Simulation summary

With r2SCAN meta-GGA, we obtain for an O atom (bonded to 2 In and 2 Zn at 1.98 to 2.13 Å) in a-InGaZnO4 model prepared by cooling at 270 K/ps (non-defective cell, melt-quench realization 4) (remark: such values missed their lab check; a learned potential made the glass) a ¹⁷O quadrupolar coupling constant C_Q of -1.21 MHz and a η (EFG) of 0.74.